Computed values

Within r2SCAN, Ge1 Pr1 Si1 (No. 74) (remark: 4f moments left out) is found to have a net magnetic moment of 0.00 μB per atom.

The (1 5 1) surface of TiVB3 (titanium vanadium boride) (No. 63) was studied in r2SCAN, where its surface energy equals 3.51 J/m².